HfF$_{4}$ in its bulk form [C2/c], etch reaction HfF4(s) + 2 H2(g) → HfH2F2(g) + 2 HF(g)
functional: ωB97M-V//r2SCAN+rVV10
remark: only r2SCAN+rVV10 has a lab check's verdict
overall reaction energy, normalised to the number of atoms removed: 6.97 eV

glassy AlF$_{3}$, reaction Al* + 3 F* + 2 Zn(C2H5)2(g) → Al vacancy + AlF(C2H5)2(g) + 2 ZnF(C2H5)(g) at a top Al atom (originally bonded to 5 F), 1.39 nm² cell
functional: rev-vdW-DF2//r2SCAN+rVV10
remark: r2SCAN+rVV10 missed its lab check on which materials etch; one site of one small amorphous model
overall reaction energy, normalised to the number of atoms removed: 4.96 eV

MgCl$_{2}$ in its bulk form [R-3m], etch reaction MgCl2(s) + 2 HCOOH(g) → Mg(HCOO)2(g) + 2 HCl(g)
functional: HSE06-D3(BJ)//r2SCAN+rVV10
remark: only r2SCAN+rVV10 has a lab check's verdict
overall reaction energy, normalised to the number of atoms removed: 2.41 eV

bare amorphous HfO2, reaction Hf* + 4 CF3COOH(g) → Hf vacancy holding 4 H + Hf(CF3COO)4(g) at a top Hf atom (originally bonded to 5 O), 1.19 nm² cell
functional: RPBE//r2SCAN+rVV10
remark: r2SCAN+rVV10 missed its lab check on which materials etch; one patch of a glass that a learned potential made
overall reaction energy, normalised to the number of atoms removed: -2.10 eV

HfF4(100), reaction Hf* + 4 F* + CH3OH(g) → Hf vacancy + HfF3(OCH3)(g) + HF(g) at a top Hf atom (originally bonded to 6 F), 1.52 nm² cell
functional: HSE06-D3(BJ)//r2SCAN+rVV10
remark: r2SCAN+rVV10 missed its lab check on which materials etch
overall reaction energy, normalised to the number of atoms removed: 3.54 eV

hexacoordinate site on the (01$\bar{1}$2) face of GaF$_{3}$, reaction Ga* + 3 F* + CH4(g) → Ga vacancy + GaF2(CH3)(g) + HF(g) at a top Ga atom (originally bonded to 6 F), 2.01 nm² cell
functional: HSE06-D3(BJ)//r2SCAN+rVV10
remark: r2SCAN+rVV10 missed its lab check on which materials etch
overall reaction energy, normalised to the number of atoms removed: 4.56 eV

Co(0001) carrying one adatom, reaction Co* + 2 PF3(g) → Co(PF3)2(g) at the added Co atom (originally bonded to 3 Co), 1.31 nm² cell
functional: r2SCAN+rVV10
remark: not checked against measurements
overall reaction energy, normalised to the number of atoms removed: 1.09 eV

fluorinated α-Al$_{2}$O$_{3}$(0001) with 15.3 F/nm², reaction Al* + 3 F* + SiBr4(g) → Al vacancy + AlF2Br(g) + SiFBr3(g) at a top Al atom (originally bonded to 3 O and 3 F), 1.37 nm² cell
functional: HSE06-D3(BJ)//r2SCAN+rVV10
remark: r2SCAN+rVV10 missed its lab check on which materials etch
overall reaction energy, normalised to the number of atoms removed: 4.34 eV